Simulation summary

We ran r2SCAN with independent particles and HSE06's gap on BeZnO₂ (Pna2₁, #33) (gap: HSE06, wavelength: 589, thickness: 500) and found that its polarization anisotropy of the absorption onset is 0.10 eV, its optical absorption coefficient α at 589 nm is 0.00 per μm, its ion-clamped dielectric constant within the independent-particle approximation (IPA) is 3.28 and its reciprocal dispersive power is 48.2.